First-principles data

Formula; Symmetry; Case; Method; Result
Ba2Lu2S5 (barium lutetium sulfide); Ima2, orthorhombic; -; HSE06; theoretical smallest direct gap 3.024 eV
intermetallic Be5Fe; F-43m, cubic; under uniaxial strain of -3% in the [001] direction; LDA; "density of states within about 0.2 eV of the Fermi level 0.554 states/eV per atom; spin polarisation near the Fermi level -29.28 %; largest spin moment on one atom 0.927 μB; magnetocrystalline anisotropy (positive for an easy axis) -0.004 meV/atom; magnetocrystalline anisotropy per volume (positive for an easy axis) -0.089 MJ/m³; orbital moment of the most magnetic element 0.086 μB"